Computed values

formula & case & functional & remark & average interatomic distance in the bonds that stretch [Å] \\
\hline
amorphous SiO2 with 4.1 OH per nm² & band of the Si-O stretch of O bonded to Mo and Si (mixed with the symmetric Mo-O stretch of O bonded to Mo and Si; one mode per cell) at the reacting site after the step O-H* + O-MoCl4* → (O)2MoCl3* + HCl (earlier: MoCl5 binds at O-H and loses Cl as HCl), 1.5 nm² cell & rev-vdW-DF2 & one small patch, and a learned potential made the glass; the product may have lower forms & 1.639 \\
bare Si(001) slab with the (2×1) reconstruction & band of the symmetric C-H stretch of CH3 bonded to Si (one mode per cell) at the reacting site after the step SiH3CH3(g) → SiH2CH3* + H* (at the two atoms of one dimer (bare Si and bare Ge)), 2.4 nm² surface cell & rev-vdW-DF2 & the product may have lower forms & 1.103 \\